Crystal, Space group, System, Method, Remark, Result
tantalum tungsten nitride (Ta5WN6), P-6, -, r²SCAN, -, density of electronic states g(E) within roughly 0.4 eV on either side of the Fermi level 0.264 states/eV per atom
Cd2Zn2SSe3, P3m1, -, Stillinger-Weber (force field), -, compression modulus 64 GPa
10H-silicon carbide, P3m1, +1% uniaxial strain parallel to [0001], LDA, -, ΔE vs. the undeformed cell 1.717 meV/atom; applied uniaxial stress (σ > 0 for tension) 5.408 GPa
MgTiIrRh, F-43m, -, r²SCAN, doubtful, ρ(300 K) 12 micro-ohm cm
Mn-Co compound MnCo, Pm-3m, "(110) plane strained biaxially by +3.6%, remaining dimensions unchanged", HSE06, -, density of electronic states g(E) within roughly 0.2 eV on either side of the Fermi level 0.535 states/eV per atom; spin polarization near the Fermi level -51.54 %; maximum spin magnetic moment on a single atom 4.096 μ_B
Mg-La-Y compound Mg4LaY, F-43m, "biaxial ε_∥ = -1.5%, (110) plane", PBEsol, without LO-TO splitting, highest optical phonon frequency at Γ 332 1/cm
YWN3, Ama2, -, r²SCAN, -, lattice parameter along the a axis 3.746 angstrom; b lattice parameter 14.56 angstrom; c 5.427 angstrom; mass density 7.066 g cm⁻³; avg. NN distance r_NN 1.947 angstrom
hafnium yttrium boride (HfYB4), Pmmm, -, r²SCAN, -, ρ(300 K) 11 micro-ohm cm